First-principles data

We ran hybrid DFT (HSE06) on Mg on In's site with added H near the interface of amorphous HfO2 on amorphous In2O3 (3.0 Å into the amorphous In2O3 from interface 1) (remark: one site in one model; includes a wider rearrangement of the stack; its depth differs with its charge; not checked against measurements) and found that its Eb(H) referenced to H interstitial 4.9 Å inside a-In2O3, bound > 0, EF = EV of a-In2O3 is 0.23 eV and its hydrogen binding energy with respect to interstitial H 4.9 Å into amorphous In2O3 (positive = bound), Fermi level in the middle of the amorphous In2O3 band gap is 0.23 eV.